Relaxed structures from a DFT study of interstitial C near the interface of Al2O3 on 4H-SiC(0001)

They can include metastable forms and reference structures, such as a clean host or a free molecule. Learned potentials proposed many of the starting structures, and made any amorphous part.

A periodic cell (Al50C76H4O81Si75), relaxed in HSE06:
286
Lattice="11.0974 0 0 -0.4268 11.0892 0 0.2194 0.2714 24.2736" pbc="T T T"
C 8.159 0.798 0.152
C 10.312 3.109 0.246
C 7.312 3.75 0.233
C 4.29 4.466 0.223
C 6.476 6.666 0.237
C 0.419 8.205 0.203
C 5.563 9.645 0.203
C 11.092 0.157 0.277
C 5.167 1.546 0.348
C 8.66 8.936 0.26
C 2.604 10.526 0.313
C 2.215 2.367 0.387
C 1.265 5.262 0.376
C 9.442 5.996 0.436
C 3.419 7.544 0.357
Si 6.473 0.286 0.822
Si 8.601 2.525 0.81
Si 4.746 6.208 0.811
Si 6.881 8.417 0.8
Si 0.839 9.939 0.811
Si 0.449 1.874 0.897
Si 5.611 3.29 0.877
Si 7.722 5.458 0.913
Si 1.672 7.029 0.9
Si 8.978 10.7 0.9
Si 3.486 1.114 1.025
Si 2.623 4.086 1.008
Si 9.896 7.714 0.989
Si 3.92 9.248 0.96
Si 10.687 4.76 1.07
C 6.455 0.314 2.742
C 8.591 2.535 2.739
C 4.727 6.249 2.731
C 6.892 8.456 2.721
C 0.894 9.96 2.733
C 0.484 1.832 2.789
C 5.598 3.29 2.774
C 7.723 5.487 2.798
C 1.735 6.992 2.792
C 9.868 7.726 2.844
C 3.88 9.232 2.812
C 9.001 10.681 2.784
C 3.465 1.091 2.857
C 2.605 4.055 2.855
C 10.704 4.763 2.898
Si 1.742 0.582 3.415
Si 9.861 1.32 3.401
Si 6.885 2.044 3.378
Si 3.903 2.82 3.449
Si 8.986 4.25 3.439
Si 6.012 5.016 3.402
Si 3.034 5.784 3.427
Si 8.149 7.221 3.409
Si 5.177 7.97 3.376
Si 2.164 8.723 3.405
Si 10.289 9.461 3.411
Si 7.3 10.177 3.391
Si 4.335 10.94 3.433
Si 0.9 3.536 3.468
Si 0.044 6.499 3.467
C 1.752 0.572 5.302
C 9.865 1.318 5.297
C 6.877 2.045 5.282
C 3.896 2.801 5.325
C 0.907 3.528 5.339
C 8.999 4.26 5.322
C 6.015 5.014 5.294
C 3.038 5.762 5.313
C 0.049 6.489 5.337
C 8.15 7.227 5.298
C 5.17 7.966 5.277
C 2.177 8.71 5.297
C 10.296 9.455 5.298
C 7.301 10.177 5.286
C 4.321 10.928 5.311
Si 6.455 0.321 5.917
Si 3.462 1.068 5.923
Si 0.476 1.8 5.932
Si 8.575 2.537 5.927
Si 5.609 3.287 5.921
Si 2.615 4.032 5.94
Si 10.714 4.758 5.941
Si 7.724 5.503 5.923
Si 4.746 6.247 5.925
Si 1.756 6.984 5.938
Si 9.859 7.727 5.92
Si 6.872 8.457 5.918
Si 3.89 9.198 5.917
Si 0.903 9.937 5.925
Si 9.008 10.68 5.912
C 6.448 0.314 7.798
C 3.465 1.062 7.803
C 0.483 1.793 7.812
C 8.573 2.534 7.811
C 5.614 3.286 7.804
C 2.618 4.02 7.821
C 10.718 4.751 7.817
C 7.735 5.504 7.8
C 4.749 6.24 7.808
C 1.759 6.967 7.818
C 9.862 7.724 7.793
C 6.871 8.453 7.8
C 3.889 9.192 7.808
C 0.91 9.924 7.803
C 9.008 10.676 7.795
Si 8.144 0.805 8.431
Si 5.178 1.556 8.415
Si 2.194 2.292 8.439
Si 10.286 3.017 8.424
Si 7.316 3.793 8.448
Si 4.331 4.513 8.433
Si 1.329 5.239 8.449
Si 9.441 6.001 8.431
Si 6.459 6.727 8.445
Si 3.466 7.466 8.44
Si 0.473 8.197 8.429
Si 8.577 8.948 8.425
Si 5.598 9.679 8.448
Si 2.611 10.43 8.439
Si 10.724 11.149 8.421
C 8.124 0.794 10.326
C 5.181 1.563 10.284
C 2.203 2.29 10.346
C 10.277 2.995 10.298
C 4.335 4.5 10.325
C 9.461 6.009 10.298
C 6.465 6.718 10.322
C 3.457 7.455 10.33
C 0.482 8.179 10.311
C 8.574 8.949 10.297
C 5.589 9.668 10.349
C 2.613 10.436 10.342
C 10.732 11.13 10.3
C 7.329 3.808 10.359
C 1.329 5.212 10.35
Si 3.494 1.075 10.94
Si 0.477 1.773 10.884
Si 8.565 2.515 10.883
Si 5.631 3.277 10.906
Si 2.633 4.013 10.927
Si 10.688 4.731 10.928
Si 4.765 6.234 10.929
Si 1.747 6.935 10.927
Si 9.861 7.73 10.924
Si 3.881 9.175 10.929
Si 0.908 9.892 10.925
Si 9.005 10.664 10.885
Si 6.41 0.307 10.959
Si 7.785 5.556 11.01
Si 6.877 8.433 10.979
H 0.501 1.724 12.359
H 4.733 6.21 12.419
O 8.467 2.452 12.547
O 10.569 4.633 12.508
O 9.099 10.729 12.518
O 6.191 0.362 12.591
O 3.649 1.156 12.622
O 5.63 3.185 12.577
O 2.801 4.002 12.607
O 7.981 5.729 12.629
O 1.802 6.891 12.574
O 9.761 7.888 12.573
O 6.918 8.304 12.576
O 3.769 9.259 12.58
O 0.886 9.687 12.568
Al 4.254 10.829 13.432
Al 4.058 2.881 13.535
Al 8.122 7.41 13.506
Al 9.387 4.015 13.645
Al 2.005 8.443 13.614
Al 10.186 9.412 13.635
Al 9.588 0.997 13.749
Al 6.917 2.337 13.729
Al 2.563 5.333 13.918
O 10.354 2.557 14.152
O 10.486 11.07 14.414
O 7.974 1.003 14.571
O 5.169 1.958 14.64
O 7.759 3.738 14.558
O 2.865 6.99 14.645
O 8.727 8.887 14.559
O 2.718 10.086 14.563
O 3.941 4.326 14.72
O 0.496 8.731 14.716
O 2.051 1.586 14.884
O 1.285 4.456 14.934
Al 1.098 10.972 14.86
O 9.792 5.145 15.033
Al 0.737 2.706 15.072
O 5.117 10.53 15.113
O 7.697 6.778 15.182
Al 8.009 5.098 15.681
Al 6.7 11.155 15.739
Al 0.162 5.409 15.937
Al 3.8 9.588 15.985
Al 4.761 1.278 16.223
Al 8.25 8.351 16.162
Al 4.467 4.268 16.399
Al 2.865 7.079 16.386
O 0.983 6.821 16.547
O 4.569 8.017 16.529
Al 0.391 8.554 16.523
O 0.637 10.57 16.609
O 11.028 2.27 16.66
O 6.233 4.279 16.75
O 2.321 8.77 16.807
O 7.385 9.966 16.823
O 6.42 1.312 16.89
O 3.481 11.026 17.049
O 4.04 2.655 17.148
O 9.773 8.473 17.102
O 3.289 5.458 17.211
O 8.882 4.966 17.305
Al 0.287 0.812 17.574
O 0.367 4.607 17.564
O 7.401 7.437 17.58
Al 6.897 2.876 17.684
Al 10.076 3.464 17.742
Al 5.722 7.874 17.836
Al 1.952 10.272 17.876
O 8.577 2.524 18.07
Al 1.916 4.997 18.326
Al 8.588 6.363 18.341
O 1.886 0.876 18.462
O 9.658 11.139 18.499
Al 3.278 1.966 18.599
O 0.593 8.98 18.635
Al 7.151 10.312 18.608
O 5.569 9.489 18.727
Al 9.884 8.995 18.973
O 2.368 3.428 19.177
C 5.266 6.511 19.238
O 10.664 2.573 19.262
O 6.194 3.34 19.345
O 2.84 9.546 19.262
Al 9.212 1.373 19.411
O 9.778 7.152 19.356
O 7.374 0.772 19.538
O 1.714 6.276 19.532
O 4.579 1.043 19.575
Al 1.811 8.086 19.568
O 8.144 9.256 19.557
Al 4.323 10.325 19.639
O 8.056 5.475 19.774
O 4.33 7.054 19.884
Al 6.416 4.99 19.997
Al 1.004 2.839 20.202
Al 6.019 1.943 20.439
Al 9.373 6.286 20.908
O 10.152 9.517 20.899
O 9.677 0.963 21.133
O 1.585 1.41 21.121
O 0.681 4.234 21.208
O 2.355 7.899 21.252
Al 1.468 5.929 21.438
Al 8.444 9.167 21.361
O 4.328 10.004 21.39
O 4.491 2.598 21.619
Al -0.207 11.171 21.58
O 10.975 6.919 21.661
Al 3.953 7.148 21.692
O 8.192 7.385 21.687
O 7.297 2.277 21.789
O 6.433 5.055 21.832
O 3.321 5.49 21.805
O 9.244 4.705 22.019
O 5.606 7.813 21.963
O 1.052 9.911 22.029
O 7.182 10.327 21.954
Al 3.064 1.548 22.139
Al 2.72 9.507 22.232
Al 8.385 0.871 22.4
Al 7.682 3.906 22.541
Al -0.101 8.566 22.511
Al 5.668 9.562 22.524
Al 6.826 6.724 22.57
Al 4.007 4.09 22.668
Al 10.838 4.239 22.753
O 9.308 9.169 23.123
O 2.964 11.142 23.118
O 11.018 0.664 23.186
O 2.645 2.885 23.213
O 3.511 8.172 23.218
O 1.122 5.37 23.251
H 5.366 1.815 23.53
H 9.711 6.302 23.621

A periodic cell (Al50C76H4O81Si75), relaxed in HSE06:
286
Lattice="11.0974 0 0 -0.4268 11.0892 0 0.2194 0.2714 24.2736" pbc="T T T"
C 8.18 0.79 0.154
C 4.301 4.447 0.23
C 6.489 6.657 0.247
C 0.434 8.191 0.207
C 5.58 9.638 0.198
C 0.021 0.133 0.285
C 10.325 3.087 0.256
C 7.332 3.737 0.257
C 3.437 7.523 0.337
C 8.679 8.924 0.259
C 2.619 10.505 0.312
C 5.181 1.532 0.351
C 2.225 2.344 0.396
C 1.272 5.243 0.375
C 9.454 5.983 0.443
Si 6.491 0.275 0.823
Si 8.616 2.511 0.826
Si 4.756 6.193 0.812
Si 6.895 8.408 0.8
Si 0.861 9.919 0.824
Si 0.462 1.852 0.908
Si 5.625 3.276 0.884
Si 7.734 5.448 0.925
Si 1.691 7.012 0.893
Si 3.934 9.227 0.947
Si 8.997 10.688 0.898
Si 3.5 1.093 1.026
Si 2.632 4.068 1.01
Si 9.911 7.702 0.992
Si 10.698 4.745 1.073
C 6.468 0.303 2.742
C 4.738 6.236 2.732
C 6.904 8.447 2.721
C 0.907 9.945 2.742
C 0.494 1.818 2.797
C 8.604 2.522 2.75
C 5.608 3.278 2.78
C 7.733 5.477 2.807
C 1.748 6.978 2.789
C 9.88 7.715 2.846
C 3.892 9.217 2.804
C 9.015 10.67 2.784
C 3.476 1.077 2.858
C 2.614 4.042 2.857
C 10.714 4.75 2.902
Si 1.755 0.569 3.419
Si 9.873 1.307 3.408
Si 6.895 2.032 3.383
Si 3.913 2.807 3.449
Si 8.996 4.239 3.445
Si 6.022 5.004 3.406
Si 3.045 5.772 3.427
Si 8.16 7.212 3.411
Si 5.188 7.958 3.374
Si 2.178 8.709 3.405
Si 10.301 9.45 3.414
Si 7.312 10.168 3.392
Si 4.346 10.925 3.431
Si 0.91 3.523 3.472
Si 0.056 6.487 3.466
C 1.76 0.562 5.305
C 9.873 1.308 5.302
C 6.885 2.036 5.285
C 3.903 2.791 5.326
C 0.914 3.519 5.342
C 9.007 4.252 5.325
C 6.022 5.006 5.296
C 3.046 5.753 5.313
C 0.058 6.48 5.337
C 8.159 7.219 5.3
C 5.179 7.958 5.277
C 2.186 8.7 5.298
C 10.304 9.446 5.301
C 7.31 10.168 5.287
C 4.329 10.917 5.31
Si 6.463 0.312 5.917
Si 3.47 1.058 5.923
Si 0.483 1.791 5.935
Si 8.583 2.528 5.929
Si 5.616 3.279 5.922
Si 2.622 4.023 5.94
Si 10.721 4.75 5.942
Si 7.731 5.495 5.924
Si 4.753 6.24 5.925
Si 1.765 6.976 5.938
Si 9.867 7.719 5.921
Si 6.88 8.449 5.918
Si 3.898 9.189 5.918
Si 0.911 9.928 5.926
Si 9.015 10.671 5.915
C 6.452 0.307 7.797
C 3.47 1.056 7.803
C 0.488 1.787 7.814
C 8.579 2.528 7.812
C 5.619 3.281 7.804
C 2.623 4.014 7.819
C 10.722 4.746 7.819
C 7.74 5.499 7.801
C 4.754 6.236 7.808
C 1.764 6.962 7.817
C 9.867 7.718 7.793
C 6.875 8.447 7.8
C 3.893 9.187 7.81
C 0.915 9.918 7.805
C 9.012 10.67 7.797
Si 8.147 0.799 8.431
Si 5.183 1.551 8.414
Si 2.198 2.287 8.438
Si 10.29 3.012 8.427
Si 7.322 3.788 8.446
Si 4.335 4.509 8.43
Si 1.333 5.234 8.446
Si 9.445 5.997 8.431
Si 6.464 6.721 8.446
Si 3.47 7.462 8.441
Si 0.477 8.191 8.429
Si 8.581 8.943 8.426
Si 5.602 9.673 8.448
Si 2.616 10.426 8.441
Si 10.728 11.144 8.422
C 8.124 0.791 10.324
C 5.183 1.562 10.282
C 2.203 2.289 10.344
C 10.278 2.993 10.302
C 4.337 4.499 10.319
C 1.33 5.211 10.345
C 9.462 6.008 10.298
C 6.468 6.714 10.325
C 3.458 7.453 10.333
C 0.483 8.176 10.311
C 8.575 8.946 10.298
C 5.59 9.664 10.349
C 2.613 10.437 10.345
C 10.731 11.128 10.301
C 7.334 3.807 10.355
Si 3.495 1.081 10.94
Si 0.479 1.77 10.886
Si 8.564 2.512 10.883
Si 5.634 3.278 10.894
Si 2.633 4.013 10.92
Si 10.691 4.731 10.926
Si 4.766 6.231 10.929
Si 1.747 6.932 10.924
Si 9.861 7.729 10.927
Si 3.881 9.174 10.932
Si 0.906 9.89 10.924
Si 9.003 10.662 10.884
Si 6.409 0.304 10.957
Si 7.789 5.553 11.012
Si 6.878 8.43 10.981
H 0.504 1.72 12.361
H 4.732 6.206 12.418
O 8.455 2.446 12.545
O 10.575 4.648 12.508
O 9.084 10.732 12.518
O 6.18 0.356 12.587
O 3.651 1.178 12.624
O 5.637 3.205 12.562
O 2.795 4.016 12.598
O 7.992 5.72 12.635
O 1.791 6.885 12.573
O 9.754 7.892 12.576
O 6.917 8.296 12.578
O 3.764 9.267 12.582
O 0.872 9.683 12.565
Al 4.235 10.845 13.411
Al 4.071 2.93 13.522
Al 8.12 7.41 13.513
Al 9.377 4.057 13.644
Al 1.974 8.453 13.615
Al 10.164 9.425 13.635
Al 9.568 1.025 13.734
Al 6.911 2.366 13.736
Al 2.541 5.367 13.899
O 10.337 2.584 14.138
O 10.46 11.088 14.408
O 2.678 10.113 14.545
O 7.962 1.018 14.574
O 5.186 2.035 14.642
O 7.755 3.76 14.556
O 2.838 7.026 14.635
O 8.72 8.88 14.569
O 3.937 4.376 14.694
O 0.467 8.747 14.723
O 2.018 1.606 14.896
O 1.269 4.485 14.923
Al 1.064 11 14.868
O 9.774 5.179 15.035
Al 0.713 2.737 15.066
O 5.071 10.62 15.115
O 7.667 6.79 15.2
Al 7.979 5.108 15.697
Al 6.685 11.177 15.742
Al 0.15 5.44 15.932
Al 3.747 9.654 15.96
Al 4.77 1.31 16.201
Al 8.219 8.34 16.165
Al 4.463 4.302 16.373
Al 2.856 7.118 16.372
O 4.57 8.12 16.44
O 0.971 6.85 16.548
Al 0.36 8.572 16.53
O 10.985 2.302 16.646
O 0.583 10.585 16.619
O 6.232 4.31 16.743
O 2.302 8.805 16.809
O 7.345 9.942 16.806
O 6.423 1.337 16.901
O 3.429 11.092 17.026
O 4.041 2.69 17.121
O 9.732 8.455 17.125
O 3.268 5.482 17.161
O 8.865 5.006 17.308
Al 0.22 0.844 17.57
O 0.358 4.632 17.555
O 7.293 7.42 17.631
Al 6.875 2.913 17.705
Al 10.062 3.503 17.74
Al 5.69 8.102 17.769
Al 1.921 10.315 17.87
O 8.556 2.593 18.105
Al 1.919 5.012 18.299
O 1.836 0.913 18.45
Al 8.529 6.371 18.366
O 9.534 11.198 18.453
Al 3.265 1.981 18.553
O 0.583 8.982 18.638
Al 7.238 10.391 18.613
O 5.6 9.647 18.695
O 4.73 7.135 18.916
Al 9.882 8.936 18.999
O 10.674 2.586 19.245
O 2.369 3.442 19.152
O 2.848 9.608 19.232
Al 9.2 1.443 19.44
O 6.176 3.375 19.369
O 9.771 7.124 19.359
O 4.567 1.1 19.549
O 1.75 6.28 19.521
Al 1.853 8.105 19.533
O 7.388 0.826 19.572
O 8.143 9.243 19.56
Al 4.326 10.399 19.626
O 8.051 5.469 19.803
C 4.979 6.423 19.931
Al 6.418 4.999 20.079
Al 1.024 2.818 20.18
Al 6.015 1.971 20.458
Al 9.404 6.269 20.92
O 10.156 9.531 20.884
O 9.717 0.994 21.143
O 1.611 1.386 21.104
O 2.574 7.915 21.126
O 0.694 4.199 21.206
Al 1.492 5.875 21.428
Al 8.462 9.169 21.37
O 4.382 10.077 21.375
O 4.509 2.575 21.644
O -0.05 6.931 21.63
Al 4.063 7.04 21.63
Al -0.165 11.148 21.571
O 8.249 7.381 21.707
O 7.319 2.298 21.802
O 3.269 5.434 21.848
O 6.484 5.064 21.902
O 9.28 4.701 22.03
O 5.678 7.863 21.95
O 1.106 9.834 21.961
O 7.225 10.35 21.957
Al 3.079 1.51 22.142
Al 2.793 9.457 22.181
Al 8.41 0.89 22.397
Al -0.068 8.553 22.521
Al 5.705 9.597 22.51
Al 7.716 3.91 22.574
Al 6.868 6.748 22.587
Al 3.993 4.053 22.692
Al 10.861 4.195 22.76
O 9.34 9.168 23.123
O 2.962 11.097 23.115
O 11.1 0.632 23.183
O 2.644 2.845 23.22
O 3.533 8.103 23.189
O 1.104 5.351 23.257
H 5.381 1.803 23.533
H 9.722 6.281 23.629

A periodic cell (Al50C76H4O81Si75, charge -1, net moment 1 μB), relaxed in HSE06:
286
Lattice="11.0974 0 0 -0.4268 11.0892 0 0.2194 0.2714 24.2736" pbc="T T T"
C 8.154 0.802 0.151
C 7.306 3.752 0.228
C 4.286 4.473 0.227
C 6.468 6.673 0.225
C 0.415 8.203 0.205
C 5.562 9.649 0.197
C 11.086 0.17 0.274
C 10.307 3.118 0.253
C 3.416 7.554 0.331
C 8.662 8.941 0.252
C 2.605 10.537 0.304
C 5.165 1.552 0.35
C 2.215 2.376 0.383
C 1.262 5.265 0.381
C 9.438 5.999 0.436
Si 6.471 0.289 0.816
Si 8.596 2.531 0.803
Si 4.739 6.217 0.796
Si 6.88 8.421 0.787
Si 0.836 9.943 0.787
Si 0.448 1.884 0.893
Si 5.607 3.298 0.874
Si 7.714 5.464 0.899
Si 1.673 7.035 0.887
Si 3.917 9.253 0.946
Si 8.975 10.706 0.895
Si 3.483 1.121 1.02
Si 2.623 4.093 1.006
Si 9.895 7.718 0.982
Si 10.685 4.767 1.07
C 6.453 0.32 2.74
C 8.589 2.542 2.739
C 4.725 6.258 2.725
C 6.892 8.462 2.716
C 0.893 9.969 2.723
C 0.484 1.841 2.789
C 5.596 3.297 2.775
C 7.72 5.494 2.792
C 1.738 6.999 2.787
C 9.867 7.732 2.841
C 3.879 9.239 2.805
C 9 10.688 2.782
C 3.463 1.099 2.855
C 2.604 4.062 2.857
C 10.703 4.771 2.901
Si 1.742 0.589 3.409
Si 9.861 1.328 3.397
Si 6.884 2.05 3.375
Si 3.901 2.828 3.446
Si 8.983 4.257 3.435
Si 6.01 5.024 3.396
Si 3.035 5.792 3.422
Si 8.148 7.228 3.402
Si 5.176 7.978 3.368
Si 2.163 8.732 3.395
Si 10.29 9.468 3.403
Si 7.299 10.184 3.386
Si 4.333 10.946 3.427
Si 0.9 3.544 3.467
Si 0.046 6.507 3.461
C 1.753 0.579 5.299
C 9.866 1.326 5.296
C 6.877 2.053 5.281
C 3.896 2.809 5.326
C 0.908 3.536 5.34
C 8.999 4.268 5.32
C 6.015 5.023 5.291
C 3.038 5.77 5.312
C 0.051 6.498 5.334
C 8.151 7.234 5.295
C 5.171 7.974 5.274
C 2.177 8.718 5.293
C 10.297 9.463 5.294
C 7.302 10.184 5.283
C 4.322 10.935 5.308
Si 6.456 0.329 5.914
Si 3.463 1.075 5.921
Si 0.477 1.807 5.931
Si 8.576 2.545 5.925
Si 5.61 3.296 5.919
Si 2.616 4.041 5.94
Si 10.715 4.767 5.939
Si 7.724 5.511 5.92
Si 4.747 6.256 5.922
Si 1.758 6.993 5.936
Si 9.861 7.735 5.916
Si 6.873 8.465 5.914
Si 3.891 9.206 5.913
Si 0.904 9.945 5.921
Si 9.009 10.687 5.909
C 6.451 0.322 7.795
C 3.467 1.07 7.802
C 0.486 1.801 7.812
C 8.576 2.542 7.81
C 5.616 3.295 7.804
C 2.62 4.03 7.823
C 10.721 4.76 7.818
C 7.737 5.512 7.8
C 4.751 6.249 7.806
C 1.761 6.976 7.818
C 9.864 7.732 7.79
C 6.873 8.462 7.797
C 3.891 9.201 7.806
C 0.912 9.933 7.8
C 9.011 10.684 7.793
Si 8.147 0.812 8.431
Si 5.181 1.565 8.415
Si 2.197 2.301 8.44
Si 10.289 3.026 8.425
Si 7.318 3.801 8.449
Si 4.334 4.522 8.435
Si 9.444 6.01 8.432
Si 6.461 6.736 8.443
Si 3.469 7.476 8.44
Si 0.474 8.207 8.429
Si 8.58 8.956 8.425
Si 5.601 9.688 8.447
Si 2.613 10.438 8.439
Si 10.728 11.157 8.422
Si 1.331 5.248 8.454
C 8.131 0.8 10.324
C 5.185 1.571 10.283
C 2.209 2.299 10.347
C 10.281 3.004 10.297
C 4.34 4.509 10.328
C 9.464 6.018 10.298
C 6.467 6.729 10.319
C 3.462 7.467 10.329
C 0.483 8.191 10.308
C 8.58 8.957 10.297
C 5.596 9.678 10.347
C 2.616 10.444 10.34
C 10.737 11.138 10.301
C 7.332 3.816 10.36
C 1.332 5.224 10.359
Si 3.499 1.08 10.942
Si 0.482 1.781 10.886
Si 8.57 2.522 10.886
Si 5.635 3.283 10.911
Si 2.638 4.022 10.935
Si 10.688 4.739 10.934
Si 4.768 6.246 10.929
Si 1.75 6.953 10.931
Si 9.866 7.738 10.929
Si 3.889 9.187 10.932
Si 0.913 9.9 10.933
Si 9.011 10.671 10.891
Si 6.417 0.316 10.959
Si 7.786 5.567 11.011
Si 6.884 8.442 10.983
H 0.509 1.732 12.359
H 4.739 6.224 12.418
O 8.472 2.447 12.543
O 10.554 4.633 12.513
O 9.108 10.728 12.522
O 6.206 0.379 12.592
O 3.654 1.156 12.619
O 5.634 3.18 12.58
O 2.815 4.004 12.613
O 7.967 5.749 12.622
O 1.798 6.93 12.57
O 9.772 7.891 12.576
O 6.93 8.317 12.578
O 3.792 9.276 12.579
O 0.898 9.697 12.574
Al 4.066 2.861 13.541
Al 8.121 7.408 13.522
Al 4.277 10.838 13.462
Al 2.033 8.445 13.628
Al 6.927 2.314 13.723
Al 9.399 3.993 13.668
Al 10.201 9.396 13.658
Al 9.599 0.976 13.768
Al 2.592 5.296 13.961
O 10.369 2.536 14.149
O 10.49 11.052 14.433
O 7.763 3.726 14.546
O 7.984 0.994 14.574
O 5.162 1.904 14.626
O 2.896 6.967 14.637
O 8.745 8.865 14.575
O 2.753 10.069 14.578
O 3.961 4.293 14.736
O 0.532 8.755 14.739
O 2.052 1.551 14.888
O 1.291 4.43 14.929
Al 1.108 10.928 14.881
Al 0.746 2.679 15.086
O 9.796 5.114 15.054
O 5.16 10.5 15.12
O 7.707 6.76 15.184
Al 7.988 5.077 15.698
Al 6.72 11.159 15.766
Al 0.174 5.395 15.939
Al 3.849 9.571 16.012
Al 4.77 1.283 16.241
Al 8.262 8.343 16.192
Al 4.478 4.277 16.43
Al 2.904 7.066 16.386
O 1.006 6.81 16.516
O 4.603 7.999 16.551
Al 0.423 8.534 16.571
O 0.655 10.548 16.633
O 11.034 2.258 16.666
O 6.254 4.272 16.722
O 2.364 8.753 16.831
O 7.441 9.985 16.831
O 6.429 1.329 16.89
O 3.497 11.023 17.046
O 9.798 8.458 17.121
O 4.048 2.658 17.157
O 3.249 5.43 17.179
O 8.862 4.95 17.323
Al 0.299 0.801 17.58
O 0.367 4.595 17.553
O 7.4 7.44 17.582
Al 6.905 2.893 17.707
Al 10.075 3.463 17.748
Al 5.71 7.822 17.933
Al 1.969 10.265 17.898
O 8.582 2.515 18.065
Al 1.911 4.979 18.336
Al 8.527 6.329 18.372
O 1.897 0.878 18.461
O 9.674 11.16 18.506
Al 3.285 1.969 18.613
O 0.67 8.877 18.63
Al 7.199 10.297 18.617
O 5.6 9.513 18.726
Al 9.952 8.893 19.002
O 2.363 3.416 19.186
C 5.149 6.521 19.247
O 10.654 2.596 19.282
O 6.185 3.367 19.345
O 2.853 9.619 19.296
Al 9.221 1.373 19.41
O 9.761 7.082 19.364
O 7.395 0.77 19.54
Al 2.047 7.997 19.502
O 4.598 1.064 19.576
O 1.634 6.217 19.55
O 8.198 9.239 19.56
Al 4.364 10.346 19.643
O 7.965 5.473 19.801
O 4.035 7.173 19.782
Al 6.271 5.082 19.989
Al 0.999 2.841 20.216
Al 6.024 1.972 20.432
Al 9.329 6.255 20.922
O 10.192 9.474 20.906
O 9.679 0.939 21.134
O 1.588 1.411 21.129
O 0.675 4.219 21.233
O 2.258 7.917 21.28
Al 1.439 5.943 21.427
Al 8.459 9.153 21.362
O 4.329 10.022 21.394
O 4.491 2.621 21.619
Al 3.932 7.183 21.577
Al -0.207 11.172 21.598
O 10.92 6.875 21.703
O 8.182 7.38 21.71
O 7.289 2.264 21.793
O 3.314 5.523 21.802
O 6.379 5.042 21.859
O 5.589 7.813 21.926
O 9.219 4.683 22.02
O 7.186 10.31 21.954
Al 3.072 1.568 22.139
O 1.038 9.956 22.121
Al 2.707 9.523 22.217
Al 8.379 0.859 22.392
Al 7.65 3.905 22.523
Al 6.787 6.72 22.546
Al -0.086 8.549 22.486
Al 5.66 9.547 22.512
Al 4.019 4.13 22.648
Al 10.824 4.252 22.756
O 9.321 9.181 23.12
O 2.982 11.163 23.118
O 10.993 0.703 23.192
O 2.653 2.902 23.216
O 3.528 8.206 23.197
O 1.12 5.366 23.262
H 5.362 1.825 23.532
H 9.715 6.311 23.621
